Compound & Symmetry & System & Theory & Result \\
\hline
Mg8YAg4 & C2/m & Cd-on-Mg substitution (CdMg) (12-fold site), 1 in every 16 substituted & SOGGA & DOS within ~0.4 eV of EF 0.489 states/eV per atom \\
ordered Pt3Ge1.5Si0.5 & C2/m & Au-on-Pt substitution (AuPt) (next to 3 Ge, 5 Pt and 2 Si), 1 in every 18 substituted & r2SCAN+SOC & DOS within ~0.4 eV of EF 0.335 states/eV per atom \\
Zr4GaC & P4/mcc & - & DFT-HSE06 & DOS within ~0.4 eV of EF 0.681 states/eV per atom \\
Rh2Pt4In3Sn5 & Pm & - & vdW-DF2 & DOS within ~0.4 eV of EF 0.385 states/eV per atom \\
ZrMoS4 & P-3m1 & neutral S vacancy (VS) (site 3 of 4), 48-site supercell & DFT-HSE06 & DOS within ~0.4 eV of EF 0.209 states/eV per atom \\
ordered Ga6Te1.5Se1.5S2 & P2/m & - & DFT-r2SCAN & DOS within ~0.4 eV of EF 0.308 states/eV per atom \\
Co5Cu2 & R-3m & Ag-on-Cu substitution (AgCu), with 25% silver & DFT-PBEsol & DOS within ~0.4 eV of EF 0.928 states/eV per atom; spin polarisation near the Fermi level -60.00 %; net μ_spin per cell 15.82 Bohr magnetons; maximum site-projected spin moment 1.678 Bohr magnetons \\
Ni3GeSe4 & I-42m & neutral Se-on-Ge antisite defect (SeGe), 32-site supercell & DFT (LDA) & DOS within ~0.4 eV of EF 0.770 states/eV per atom \\
IrSn & P-3m1 & - & GAM & DOS within ~0.4 eV of EF 0.420 states/eV per atom \\
Y2CuO4 & Cmce & Lu-on-Y substitution (LuY), 1 in every 8 substituted & DFT-r2SCAN & DOS within ~0.4 eV of EF 0.138 states/eV per atom \\
TaWAs2 & Amm2 & - & rVV10 & DOS within ~0.4 eV of EF 0.572 states/eV per atom \\
Zr5Sb3Se & P63/mcm & - & r2SCAN+rVV10+SOC & DOS within ~0.4 eV of EF 0.556 states/eV per atom \\